{"compound": "monoclinic Tl2SiS3", "space_group": "C2/m", "system": "in the Cs2SiS3 lattice", "method": "DFT-HSE06", "mean distance to the nearest neighbour [Å]": 2.423, "mean distance from the Tl site to its 7 nearest neighbours [Å]": 3.593}
{"compound": "rhombohedral VCoNi2Si8", "space_group": "R-3m", "system": "under 6 GPa pressure", "method": "DFT-PBEsol", "density of states within about 0.4 eV of the Fermi level [states/eV per atom]": 0.315}